Calculations on the (100) surface plane of ScC (scandium monocarbide) [Pnma, orthorhombic] (top layer Sc, then Sc and 4 C) with DFT (r2SCAN) yield an outward displacement of the outermost Sc atoms relative to the slab centre of -0.23 angstrom.
With DFT (r2SCAN), we obtain for Sb6O15S2 (110) [Ccc2, orthorhombic] (top layer half a layer of O, then S (out of OS), O, O (out of OS), O, Sb, half a layer of O and Sb) an outward displacement of the outermost O atoms relative to the slab centre of -0.22 angstrom.